{"compound": "NbPBr", "space_group": "#187", "system": "neutral V_Nb (next to 6 Br), biaxially strained by -0.75% in the (0001) plane, cell of 24 atoms", "method": "PBE+D3(BJ)", "average outward displacement of the defect's nearest neighbors [Å]": -0.127, "maximum change in position of a host atom [Å]": 0.145}
{"compound": "A-type yttrium oxide", "space_group": "#164", "system": "(0001) face, 5.8 Å thick", "method": "CHGNet 0.3.0 (machine-learned potential)", "γ_surf [J m-2]": 0.6, "observed": "Y2O3 (cubic, Ia-3): mean surface energy 1.66 J/m² (surface enthalpy)"}
{"compound": "ZrTi4N5", "space_group": "Immm", "method": "SCAN", "DOS near EF (about ±0.4 eV) [states/eV per atom]": 0.414}
{"compound": "MgO", "space_group": "Fm-3m", "system": "(110) surface, 10.5 Å film", "method": "HSE06@PBE", "ionization energy [eV]": 6.0, "observed": "MgO (Fm-3m): ionisation energy 6.7 eV (MIES)"}
{"compound": "WMoGe2Si2", "system": "(100) film, thickness ≈ 8 Å, indices referred to the ordered cell", "method": "PBEsol", "WF [eV]": 4.5}
{"compound": "NaGe3P3", "space_group": "#26", "system": "neutral V_P (site 3 of 3), pure-element reservoirs, 28-atom supercell", "method": "PET-OMat-S (machine-learned potential)", "remark": "doubtful: the cell, or its vacuum, may be too small for this result", "formation energy E_f [eV]": 1.6}
{"compound": "D1a WNi4", "system": "(1 1 0) face, 4.0 Å thick", "method": "MEAM (force field)", "γ_surf [J m-2]": 2.0}
{"compound": "AlGa2N3", "space_group": "#164", "system": "(10-10) face, 10.3 Å thick", "method": "PBE", "mean distance to the closest neighbouring atom [Å]": 1.980, "slab thickness d between the centres of the outermost atoms [Å]": 9.088, "smallest interatomic separation [Å]": 1.844}
{"compound": "TiSnS3Se", "space_group": "#156", "system": "Sb_Se, 1-in-4 replacement", "method": "LDA", "remark": "doubtful", "substitution energy E_sub [eV]": 1.7}
{"compound": "SnSiO4", "space_group": "P-421m", "system": "Nb substituting for Sn, 1 in 4", "method": "MACE-MPA-0 (machine-learned potential)", "substitution energy E_sub [eV]": -2.2}
{"compound": "cadmium selenide (CdSe)", "space_group": "#225", "system": "neutral V_Se, supercell size: 32 atoms", "method": "PBE", "average outward displacement of the defect's nearest neighbors [Å]": 0.118, "maximum change in position of a host atom [Å]": 0.118}
{"compound": "Zr3Sn", "space_group": "#225", "system": "neutral Zr_Sn, supercell size: 32 atoms", "method": "r²SCAN+SOC", "DOS near EF (about ±0.4 eV) [states/eV per atom]": 1.186}
{"compound": "ScGe2SbSe5", "space_group": "#156", "system": "sheet, 2 layers thick", "method": "rev-vdW-DF2", "mean distance to the closest neighbouring atom [Å]": 2.753, "vertical distance between the top and bottom atoms [Å]": 29.22, "mean interlayer distance [Å]": 16.11}
{"compound": "HfZrTaSe6", "space_group": "#149", "system": "sheet, thickness 1 layer", "method": "PBE+D3(BJ)", "WF [eV]": 5.0}
{"compound": "beta-Y2Si2O7", "space_group": "C2/m", "system": "(110) surface, 5.4 Å film", "method": "PBEsol", "ionization energy [eV]": 6.2}
{"compound": "MgCd", "space_group": "Pmma", "system": "(110) surface, 6.9 Å film", "method": "LDA", "WF [eV]": 4.0}